{"compound": "Sr2MgZn (11-20) surface", "space_group": "No. 160", "system": "t_film = 9.5 Å", "method": "HSE06", "work function [eV]": 2.88}
{"compound": "RuRh2 (11-20) surface", "space_group": "No. 164", "system": "t_film = 4.0 Å", "method": "optB86b-vdW", "work function [eV]": 4.68}
{"compound": "YInSe3", "space_group": "No. 160", "system": "2D slab, 3 monolayers", "method": "HISS", "remark": "doubtful", "work function [eV]": 4.33}
{"compound": "ScInAl (11-20) surface", "space_group": "No. 187", "system": "t_film = 13.9 Å", "method": "PBEsol", "work function [eV]": 4.26}
{"compound": "BaPt2Zn2 (100) surface", "space_group": "No. 139", "system": "t_film = 6.5 Å", "method": "r²SCAN+SOC", "remark": "doubtful", "work function [eV]": 3.55}
{"compound": "SrPdRuGe2", "space_group": "I-4m2", "system": "(100) surface, 8.4 Å film", "method": "r²SCAN+SOC", "work function [eV]": 3.92}
{"compound": "ScMnSi", "system": "film with its surfaces parallel to the (100) planes, slab thickness of about 8 Å, indexed in the ordered cell, Mn atoms nearest the surface replaced with Cr", "method": "r2SCAN", "work function [eV]": 3.73}
{"compound": "NiBiTe (11-20) surface", "space_group": "No. 156", "system": "t_film = 8.0 Å", "method": "HSE06", "work function [eV]": 4.56}